Calculated properties

Zr6MnSi2 [No. 157], neutral Si vacancy (V_{Si}), 27-atom supercell, elemental reference states by DFT-r2SCAN → E_form 3.42 eV
Co4Ru3Ni [P-4m2] by DFT-HSE06 → calculated energy band gap 0.00 eV
Pt9CuZn2 [No. 123], neutral Pt vacancy (V_{Pt}) (site 1 of 4), 48-atom supercell, elemental reference states by PET-OMat-S (machine-learned potential) → E_form 1.38 eV
Sc5SbTe4 (100) surface [No. 87], 9.2 Å thick film by DFT-HSE06 (remark: doubtful: it includes the strain energy of another functional's geometry) → surface energy 0.57 J/m²
Mn2SnF6 (11-20) surface [No. 162], 5.5 Å thick film by HSE03 → ionisation energy 6.62 eV
AgTl2CrCl6 [C2/m], (010) surface, 10.3 Å film by DFT-HSE06 → EA 4.47 eV
Ti2CoNi3Al10 [No. 38] by r²SCAN+rVV10 → formation energy -0.55 eV atom⁻¹
Hf4GeC2Bi (11-20) surface [No. 187], 6.7 Å thick film by DFT-r2SCAN → surface energy 1.84 J/m²
Au3Ag2In [No. 187] by DFT-HSE06 → calculated energy band gap 0.00 eV
TaCoAl2 (110) surface [No. 123], 6.0 Å thick film by DFT-HSE06 (remark: doubtful) → spin polarization ratio near the Fermi energy -20.24 %
HfSn3S5Se3 [No. 6], neutral antisite Se on the S sublattice (Se_{S}) (site 5 of 5), 36-atom supercell, elemental reference states by r²SCAN+D3(BJ) → E_form 0.25 eV
Pt9InSn2 [No. 123] by DFT-PBEsol → DOS near E_F (about ±0.4 eV) 0.447 states/eV per atom